According to r2SCAN+rVV10, an N(Ga)2(Al) dangling-bond defect near the interfaces of Si₃N₄ with the polar faces of Al₀.₂₅Ga₀.₇₅N (1.0 Å into the Al0.25Ga0.75N from interface 2, the N face, (000-1), of Al0.25Ga0.75N against Si3N4, total charge 0, reaction: N-H + H′2 → N-H′ + HH′) (remark: one path at one site in one model; an end point may not be fully relaxed; the path dips below its end; more than one step, with one saddle converged; not checked against measurements) has a reverse barrier of 1.57 eV. At the r2SCAN+rVV10 level, the reaction SiH3* → SiH* + H2(g) (elimination from an adsorbed fragment; the group's H leaves with one of its own H atoms) at the two atoms of one dimer (Ge-SiH3 and Ge-H) on otherwise hydrogen-covered silicon (001)-(2×1) surface (A = 2.36 nm² per surface cell) (remark: not checked against measurements; other bonds change too) shows a reverse barrier (from the adsorbed products) of 0.21 eV. According to r2SCAN+rVV10, the etch step CH3F(g) → CH3 (on 1 Si) + F (on 1 Si) (CH3F breaking its C-F bond) on bare 4H-SiC(11-20) (surface area of 1.07 nm² per cell) (remark: not checked against measurements; a lower path may exist; a spin crossing wasn't calculated; its electronic state is in doubt) has a reverse barrier of 3.15 eV. At the r2SCAN+rVV10 level, the reaction PH3(g) → PH2* + H* (dissociative adsorption) at two neighbouring rebonded atoms at a step's foot (bare Si and bare Si) on adsorbate-free Si(001)-2×1 with SB steps in the rebonded configuration (A = 4.73 nm² per surface cell) (remark: this method missed its lab check on barriers; a structure isn't fully relaxed; other bonds change too; the steps were kept buckled, though a level form with spins is lower in some methods) shows a reverse barrier of 1.45 eV. At the DFT-HSE06 level, oxygen vacancy near the interface of silicon (001) with SiO₂ (1.3 Å into the amorphous SiO2 from interface 1, total charge +1, reaction: Si-H-Si → Si-Si + H on a nearby anion) (remark: one path at one site in one model; the products have a lower arrangement; not checked against measurements) shows a reverse barrier of 1.54 eV and a reaction energy (final less initial state) of 0.73 eV. According to RPBE, a near-interface Si dangling bond backed by three N, Si₃N₄ on the polar faces of GaN (5.1 Å into the amorphous Si3N4 from interface 2, the N face, (000-1), of GaN against Si3N4, total charge 0, reaction: Si• + HF → Si-F + H) (remark: one path at one site in one model; a higher saddle may be missing; more than one step, with one saddle converged; not checked against measurements) has a reverse barrier of 0.34 eV. At the HSE06-D3(BJ)//r2SCAN+rVV10 level, the etch step (*O)3SiF + CF3(g) → (*O)2SiF• + *OCF3 (CF3• breaking the Si-O back bond, from the O side) on α-cristobalite SiO2(101) with 4.9 F per nm² (1.63 nm² cell) (remark: this method missed its lab check on barriers; other bonds change too; semilocal DFT tends to lower or remove radicals' barriers) shows a reverse barrier of 2.58 eV. According to HSE06-D3(BJ)//r2SCAN+rVV10, the reaction SiH3(g) + Cl* → SiH3Cl(g) (abstraction by a radical) at a surface Ge atom on chlorine-terminated Ge(111) surface (A = 1.25 nm² per surface cell) (remark: r2SCAN+rVV10 missed its lab check on barriers; its electronic state is in doubt) has a reverse barrier (from the adsorbed products) of 1.39 eV and an overall barrier (largest rise from any state to a later one, desorption included) of 0.40 eV. At the r2SCAN+rVV10 level, Si dangling bond back-bonded to one Ge, one O and one Si near the interface of HfO₂/SiO₂ on Si₀.₇₅Ge₀.₂₅(001) pseudomorphically strained to Si (0.6 Å into the Si0.75Ge0.25 from interface 1, the upper (001) face of Si0.75Ge0.25 against SiO2, total charge 0, reaction: Si-H + NH3 → Si-NH2 + H2) (remark: one path at one site in one model; an end point may not be fully relaxed; the products have a lower arrangement; not checked against measurements) shows a reverse barrier of 0.94 eV and a reaction energy (final less initial state) of 2.72 eV. According to DFT-r2SCAN, dangling bond on a silicon atom with two Si and one O nearest neighbors, in the vicinity of the interface of the Si(001)/SiO₂/HfO₂ stack (0.5 Å into the Si from interface 4, the lower (001) face of Si against SiO2, total charge 0, reaction: Si-H → bare Si + H on a nearby anion) (remark: one path at one site in one model; the end is hardly a minimum; the products have a lower arrangement; the same calculation in HSE06 missed its lab check) has a reverse barrier of 0.01 eV and a reaction energy (final less initial state) of 2.63 eV. At the r2SCAN+rVV10 level, Si dangling bond with two N and one O back bonds near the Si(001)/Si₂N₂O interface (3.4 Å into the amorphous Si2N2O from interface 2, total charge 0, reaction: Si• + H2O → Si-OH + H) (remark: one path at one site in one model; the bonds that change differ from those named; the released atom ends up bonded, not free; not checked against measurements) shows a reverse barrier of 1.77 eV. According to r2SCAN+rVV10, a Si dangling bond (backed by two Si and one O) near the interface of HfO2 on Si(001) (0.6 Å into the Si from interface 2, the lower (001) face of Si against HfO2, total charge 0, reaction: Si-H + H′2 → Si-H′ + HH′) (remark: one path at one site in one model; the products have a lower arrangement; the same calculation in HSE06 missed its lab check) has a reverse barrier of 1.32 eV. At the HISS level, a Si dangling bond with two C back-bonds and one N back-bond near the nitridated SiO₂/4H-SiC(112̄0) interface (0.6 Å into the 4H-SiC from interface 2, total charge +1, reaction: Si-H → bare Si + H in a nearby bond) (remark: one path at one site in one model; the bonds that change differ from those named; an end point may not be fully relaxed; the same calculation in HSE06 missed its lab check) shows a reverse barrier of 0.33 eV. At the r2SCAN+rVV10 level, the etch step (*N)2SiF2 + HF(g) + NH3(g) → (*N)SiF3 + *NH + NH3(g) (HF breaking the Si-N back bond, with NH3 as the proton's relay; once the site has reacted with 1 HF; the site also has a dative bond to *NH2) on β-Si₃N₄(0001) surface with 6.0 OH groups and 6.0 NH groups per nm² (simulation cell of 1.50 nm²) (remark: this method missed its lab check on barriers; a higher saddle may lie on the way; a lower path may exist; the saddle covers only a later part of the step; the saddle covers only part of the step; the surface is metastable, as it has a lower form) shows a reverse barrier (from the adsorbed products) of 1.39 eV. According to DFT-r2SCAN, missing O atom near the interface of amorphous Al₂O₃ with amorphous InGaZnO₄ (2.5 Å into the amorphous InGaZnO4 from interface 2, total charge +1, reaction: H in the O vacancy → the vacancy + H on a nearby anion) (remark: one path at one site in one model; an end point may not be fully relaxed; may include a change elsewhere in the stack; the end is hardly a minimum; more than one step, with one saddle converged; the products have a lower arrangement; not checked against measurements) has a reverse barrier of 0.02 eV. According to DFT-HSE06, an O vacancy near the interface of amorphous SiO2 on amorphous InGaZnO4 (1.3 Å into the amorphous SiO2 from interface 2, total charge +1, reaction: among the atoms of Si-H-Si, a step that breaks In-O, Zn-O, Zn-O, O-Si and Si-H and forms In-O, Zn-O, Si-Si and O-H) (remark: one path at one site in one model; a more direct path may be much lower; an end point may not be fully relaxed; more than one step, with one saddle converged; the path dips below its end; the products have a lower arrangement; not checked against measurements) has a reverse barrier of 0.49 eV. According to HISS, regular O atom near the a-Al₂O₃/a-InGaZn₄O₇ interface (3.7 Å into the amorphous InGaZn4O7 from interface 1, total charge +1, reaction: O-H → H on another O, sought towards the channel's middle) (remark: one path at one site in one model; not checked against measurements) has a reverse barrier of 0.22 eV. According to rev-vdW-DF2//r2SCAN+rVV10, the etch step *OH + *OH → *O + H2O(g) (H2O forming from OH and a neighbouring OH; once the site has reacted with 2 HBr) on clean monoclinic HfO₂(001) surface (surface area of 1.06 nm² per cell) (remark: not checked against measurements; the initial surface may have a lower form; the product is barely a minimum; the surface is metastable, as it has a lower form) has a reverse barrier (from the adsorbed products) of 0.01 eV. At the HISS level, a regular O atom near the interface of amorphous HfO2 on amorphous InGaZnO4 (3.3 Å into the amorphous HfO2 from interface 2, total charge +1, reaction: O-H → H on another O, sought towards the channel's middle) (remark: one path at one site in one model; the products have a lower arrangement; not checked against measurements) shows a reverse barrier of 0.25 eV. At the HISS level, O-vacancy defect near the interface between Al₂O₃ and GaN(0001) (0.8 Å into the amorphous Al2O3 from interface 1, the Ga face, (0001), of GaN against Al2O3, total charge +1, reaction: H in the O vacancy → the vacancy + H on a nearby anion) (remark: one path at one site in one model; the products have a lower arrangement; not checked against measurements) shows a reverse barrier of 0.81 eV and a reaction energy (final less initial state) of 1.78 eV. According to HSE06-D3(BJ)//r2SCAN+rVV10, the etch step Br2(g) → Br (on 1 Mg) + Br (on 1 O) (Br2 breaking its Br-Br bond) on adsorbate-free MgO(100) (simulation cell of 1.41 nm²) (remark: not checked against measurements; the product is barely a minimum) has a reverse barrier of 0.08 eV. At the HISS level, a regular O atom near the interface of amorphous Al2O3 on amorphous InGa3Zn2O8 (0.4 Å into the amorphous Al2O3 from interface 2, total charge +1, reaction: O-H → H on another O, sought towards the channel's middle) (remark: one path at one site in one model; not checked against measurements) shows a reverse barrier of 0.96 eV. According to DFT-r2SCAN, a regular Si-Si bond near the interface of SiO2 on Si0.75Ge0.25(001) strained to Si (1.6 Å into the Si0.75Ge0.25 from interface 1, total charge 0, reaction: Si-Si + HF → Si-F + H-Si) (remark: one path at one site in one model; the products have a lower arrangement; not checked against measurements) has a reverse barrier of 1.62 eV and a reaction energy (final less initial state) of 0.33 eV. At the ωB97M-V//r2SCAN+rVV10 level, the ligand transfer F* + AlCl(CH3)2 → CH3* + AlFCl(CH3), which hands CH3 to the added Al atom (originally bonded to 5 F; already with 2 CH3 in place of as many F) on α-AlF₃(011̄2) with one extra AlF₃ formula unit (surface area of 1.92 nm² per cell) (remark: r2SCAN+rVV10 missed its lab check on barriers; a higher saddle may lie on the way; other bonds change too) shows a reverse barrier (from the adsorbed products) of 1.29 eV and an overall barrier (largest rise from any state to a later one, desorption included) of 2.37 eV. At the RPBE level, a vacant O site near the interface of (001)-oriented monoclinic HfO₂ on amorphous SiO₂ (2.5 Å into the monoclinic HfO2 from interface 1, total charge 0, reaction: among the atoms of the O vacancy + H2, a step that breaks Hf-H and forms Hf-H and Hf-H) (remark: one path at one site in one model; a more direct path may be much lower; a doubtful saddle; no saddle lies above both ends; the path dips below its end; the products have a lower arrangement; not checked against measurements) shows a reverse barrier of 0.82 eV. At the DFT-HSE06 level, a near-interface Ga dangling bond backed by three N, SiO₂ on the polar faces of GaN (0.7 Å into the GaN from interface 1, the Ga face, (0001), of GaN against SiO2, total charge 0, reaction: among the atoms of Ga• + HF, a step that breaks Ga-O, Ga-F, Ga-O and O-H and forms Ga-F and H-H) (remark: one path at one site in one model; a more direct path may be much lower; an end point may not be fully relaxed; may include a change elsewhere in the stack; more than one step, with one saddle converged; not checked against measurements) shows a reverse barrier of 0.95 eV. According to ωB97M-V//r2SCAN+rVV10, the reaction Ga(CH3)3(g) → Ga(CH3)2* + CH3* (dissociative adsorption) at two atoms of one trimer (bare As and bare As) on clean (111)B surface of GaAs with 2×2 reconstruction (A = 1.66 nm² per surface cell) (remark: r2SCAN+rVV10 missed its lab check on barriers; other bonds change too) has a reverse barrier of 0.82 eV.